Calculated properties

Q: What does DFT-PBEsol give for the (110) face of Ti₂TaWN₂ [P4mm] (4.3 Å film)?
A: The electronic DOS in a window of about ±0.2 eV centered on the Fermi energy is 0.759 states/eV per atom.

Q: What does DFT-PBE give for Zr₂Si₃Ge [Pm]?
A: The electronic DOS in a window of about ±0.4 eV centered on the Fermi energy is 0.257 states/eV per atom.

Task: estimate the PBE+D3(BJ) result for the (110) face of MgCdTe₂ [I4̄2d] (11.4 Å film).
Answer: electron affinity χ 3.6 eV

Task: estimate the DFT (LDA) result for a sheet of InGaSe₂ [P3̄m1] (1 layer).
Answer: formation enthalpy -0.5 eV/atom

Q: What does GFN1-xTB (tight binding) give for Al₅InP₅As [R3]?
A: The V/N is 22 Å^3/atom.

Q: What does DFT-PBEsol give for Mn2CoNi [P4/mmm]?
A: The electronic DOS in a window of about ±0.2 eV centered on the Fermi energy is 0.860 states/eV per atom, the average Fermi velocity is 2.486 10⁵ m/s, the spin polarisation near the Fermi level is 47.09 % and the largest on-site spin moment is 3.090 μ_B.

Task: estimate the DFT-r2SCAN result for a neutral vacancy on the O sublattice (site 3 of 3) in Mg₄ZnO₅ [R3̄m] (40-atom cell, from the pure elements).
Answer: E_form 7.5 eV

Task: estimate the r2SCAN+D4 result for a neutral P self-interstitial in Ga₇P₄As₃ [R3] (42-atom cell, from the pure elements).
Answer: E_form 3.8 eV

Q: What does DFT-r2SCAN give for the (100) face of NbWMoSi₆ [Fmm2] (6.8 Å film) (remark: doubtful: it includes the strain energy of another functional's geometry)?
A: The surface energy is 2.2 J m-2.

Task: estimate the PBE+D3(BJ) result for a sheet of Ga₂SeS [R3m] (3 layers).
Answer: average nearest-neighbour interatomic distance 2.409 Å, separation of the outermost nuclei along the surface normal 20.37 Å and average layer-to-layer distance 7.823 Å

Q: What does DFT-r2SCAN give for Bi substituting for Sn in a sheet of TiSnS2Se2 (25% Bi)?
A: The separation of the outermost nuclei along the surface normal is 3.110 Å, the mean dopant–neighbour distance over the 6 closest atoms is 2.803 Å and the per-atom area change ΔA/A0 is 1.058 %.

Task: estimate the DFT (LDA) result for the (11-20) surface of PtCuAl3 [P3m1] (4.2 Å film).
Answer: work function 4.7 eV

Task: estimate the DFT-PBEsol result for a (10-10) film of ZnTe (about 11 Å thick).
Answer: lattice parameter a 4.269 Å, b-axis length 7.029 Å, average nearest-neighbour interatomic distance 2.580 Å and separation of the outermost nuclei along the surface normal 9.148 Å

Task: estimate the DFT-PBE result for ilmenite CdSnO₃ [R3̄].
Answer: V/N 13 Å^3/atom

Task: estimate the DFT-PBEsol result for the (010) face of Na₂CuF₄ [P2₁/c] (9.2 Å film).
Answer: surface energy 0.5 J m-2

Q: What does DFT-r2SCAN give for RuCo [P3m1]?
A: The electronic DOS in a window of about ±0.4 eV centered on the Fermi energy is 1.046 states/eV per atom, the spin polarisation near the Fermi level is -11.77 % and the largest on-site spin moment is 1.846 μ_B.